## gaseous Ti(OMe)4(SMe2), name: (dimethyl sulfide)tetramethoxotitanium
G0W0@ωB97X-D3(BJ)//ωB97X-D3(BJ) results
remark: not checked against measurements
binding energy of occupied level 19 (counted from the highest, with levels of like energy grouped): 22.9 eV
binding energy of occupied level 20 (counted from the highest, with levels of like energy grouped): 25.1 eV
binding energy of occupied level 21 (counted from the highest, with levels of like energy grouped): 29.6 eV